| crystal | space group | functional | ΔH_f [eV/atom] |
|---|---|---|---|
| tetragonal Co2SnS4 | I-42m | r2SCAN meta-GGA | -0.47 |
| cubic perovskite CsAuCl3 | - | r2SCAN+rVV10 | -1.27 |
| rhombohedral NaZn4As3 | R-3m | r2SCAN meta-GGA | -0.36 |
| monoclinic Cu3Hg2S2Cl3 | C2/m | r2SCAN+rVV10 | -0.52 |